According to RPBE//rev-vdW-DF2, *SiHCl2 → *SiHCl + *Cl over Ir(111) (remark: not checked against measurements) has a ΔE of reaction with adsorbates at infinite separation of -0.14 eV.

According to rev-vdW-DF2, a 6-atom Ir cluster on bare rutile TiO2(110) (lowest form found, unreacted with the surface) (remark: the same calculation in r2SCAN+rVV10 missed its lab check; depends on the slab's thickness) has an energy gain per atom on clustering of isolated adatoms (positive if clustering is favorable) of 2.51 eV, a detachment energy of one atom to an isolated adatom of 3.08 eV, a formation energy per atom relative to the bulk metal of 2.38 eV, a binding energy per atom relative to free atoms (positive = bound) of 5.33 eV, a dissociation energy into adsorbed 4-atom and 2-atom clusters of 3.47 eV and a dissociation energy into adsorbed 3-atom and 3-atom clusters of 4.33 eV.

According to r2SCAN meta-GGA, a Zn atom (bonded to 3 O and 1 H; to 4 O without the defect; 1.94 Å from the defect) at an O vacancy holding one H (charge +1; as H on metal; the missing O was bonded to 2 Ga and 2 Zn; nearest metals Ga at 1.9 Å, Zn at 2.1 Å, Zn at 2.5 Å, Ga at 3.0 Å and Zn at 3.1 Å) in amorphous In-Ga-Zn-O (In:Ga:Zn = 1:3:6) (remark: such values missed their lab check; a learned potential made the glass) has a QCC C_Q for Zn-67 of 35.5 MHz and a quadrupolar asymmetry of 0.62.

According to r2SCAN+rVV10, the band of the C-H stretch of CH2 bonded to C and N (mixed with the symmetric C-H stretch of CH3 bonded to N; the lower in wavenumber of 2 such; 2 modes per cell) at the reacting site after the step Hf(NEtMe)4 → Hf(NEtMe)3* + NEtMe* on unpassivated Si(100) reconstructed into asymmetric dimers with p(2×2) periodicity (1.2 nm² cell) (remark: not checked against measurements; this method's intensities are noisy on Si and Ge, and weak ones by twofold or more; the product may have lower forms) has an IR intensity per cell with the field normal to the surface of 26 km/mol.

At the RPBE on rescaled r2SCAN geometries level, a freestanding [110]-oriented nanowire, 0.8 nm in diameter, of AlRu (space group Pm-3m) (16 atoms per repeat, as Al8Ru8) (remark: this method missed its lab check on elements' work functions) shows an electron work function of 4.16 eV.

At the ωB97M-V//r2SCAN+rVV10 level, the reaction O-HfCl3* + iPrOH → O-HfCl2(OiPr)* + HCl (co-reactant's ligand exchange; following O-H* + HfCl4 → O-HfCl3* + HCl; the grafted Hf is bonded to one O and one OH of the surface) on OH-terminated α-cristobalite SiO2(101), 4.9 single SiOH/nm² (1.63 nm² cell) (remark: not checked against measurements) shows an adsorption energy before reaction, E(adsorbed) − E(separated) of -1.28 eV, an E(separated products) − E(separated reactants) of 0.00 eV, a reaction energy for the lowest-energy site found, between separated reactants and separated products of -0.11 eV, a reaction energy from separated reactants to adsorbed products, before desorption of -0.23 eV and an energy needed to release the adsorbed product into the gas phase of 0.22 eV.

According to RPBE ΔSCF on r2SCAN+rVV10 geometries, a Si atom (in C3H9Si; bonded to 3 C, and to O of the surface) of reacted SiMe3Cl (split into C3H9Si (on O) and Cl (on Ru)) on O(2×2)/Ru(0001) surface with hcp-site O at 1/4 ML coverage (coverage 0.99 per nm²) (remark: not checked against measurements; other products may be lower) has a ΔBE(Si 2p3/2) vs. Si bonded to 3 C and Cl in Me3SiCl(g) after adding Φ of the adsorbate-free surface of -1.34 eV.

At the PBE0-D3(BJ)//ωB97X-D3(BJ) level, the gas-phase dissociation TaCl5(SMe2) → TaCl4(SMe2) + Cl (remark: not checked against measurements) shows a bond dissociation energy D_0 of 3.61 eV.

At the harmonic transition-state theory on RPBE//rev-vdW-DF2 level, Me-amd loss from adsorbed Al(Me-amd)Cl2, giving AlCl2* + Me-amd*, on Al/Ni-terminated NiAl(110) (Me-amd: N,N'-dimethylacetamidinate) shows a log10 of the backward rate constant in site⁻¹ s⁻¹ at 300 °C and unit coverages of 8.3 and a log10 of the reaction probability per incident gas molecule at 300 °C of -13.8.

At the r2SCAN meta-GGA level, the Al vacancy (V(Al)) in α-Al2O3 (space group R-3c) (net spin 2 μB at charge -1 and 1 μB at charge -2, in a metastable form at charge -1) (remark: less sure for a partly filled level; such values missed their lab check) shows an emission FWHM at 0 K for electron capture in charge state -1 of 0.55 eV.

According to r2SCAN+rVV10//rev-vdW-DF2, the reaction 5 CoSi(s) + Co(acac)2(g) → 3 Co2Si(s) + 2 SiO2(s) + 13/2 C(s) + 7/2 CH4(g) (acac: acetylacetonate) (remark: this method missed its lab check, putting depositions too far uphill) has a ΔE_rxn (electronic) of -11.28 eV, a ΔG_rxn (200 °C, each gas at 1 bar) of -12.47 eV, a ΔG_rxn (300 °C, each gas at 1 bar) of -12.67 eV and a ΔG_rxn (400 °C, each gas at 1 bar) of -12.86 eV.

According to ωB97M-V//ωB97X-D3(BJ), gaseous Si(OMe)4 (name: tetramethoxysilane) has a ΔE_relax (cation, neutral geometry → cation geometry) of -0.75 eV.